Calculated properties

Q: What does DFT-PBEsol give for an α-In2Se3-type monolayer of In2S3 in its polar form (the polar form is taken with its fourfold metal below and sixfold above, in an applied vertical field D/ε0, positive upward, atoms held fixed) (remark: not checked against measurements)?
A: The calculated energy band gap for an external field strength of -2 V/nm is 1.255 eV, the calculated energy band gap for an external field strength of -1 V/nm is 1.217 eV, the calculated energy band gap for an external field strength of -0.4 V/nm is 1.194 eV, the calculated energy band gap for an external field strength of 0 V/nm is 1.179 eV, the calculated energy band gap for an external field strength of 0.4 V/nm is 1.163 eV and the calculated energy band gap for an external field strength of 1 V/nm is 1.140 eV.

Q: What does HSE06 on r²SCAN+rVV10 geometries give for a 3-layer-thick MoS2 nanosheet in AbA/BcB/CaC registry (site order bottom to top, uppercase = anion, E_ext = D/ε0 along +z (up), fixed ions) (remark: not checked against measurements)?
A: The calculated energy band gap for an external field strength of -2 V/nm is 1.397 eV, the calculated energy band gap for an external field strength of 0 V/nm is 1.557 eV and the calculated energy band gap for an external field strength of 2 V/nm is 1.259 eV.

Task: estimate the DFT (LDA) result for a 3-layer stack of BN in Ab Bc Ca stacking (site order bottom to top, uppercase = anion, E_ext = D/ε0 along +z (up), fixed ions) (remark: not checked against measurements).
Answer: calculated energy band gap for an external field strength of -2 V/nm 3.736 eV, calculated energy band gap for an external field strength of -1 V/nm 3.914 eV, calculated energy band gap for an external field strength of -0.4 V/nm 4.012 eV, calculated energy band gap for an external field strength of 0 V/nm 4.074 eV, calculated energy band gap for an external field strength of 0.4 V/nm 4.131 eV and calculated energy band gap for an external field strength of 1 V/nm 4.210 eV

Q: What does HSE06 on r²SCAN+rVV10 geometries give for a parallel bilayer of InSe in AbbA BccB stacking (sites lettered from the bottom, anions in capitals, in an applied vertical field D/ε0, positive upward, atoms held fixed) (remark: not checked against measurements)?
A: The calculated energy band gap for an external field strength of -2 V/nm is 1.813 eV, the calculated energy band gap for an external field strength of 0 V/nm is 1.869 eV and the calculated energy band gap for an external field strength of 2 V/nm is 1.824 eV.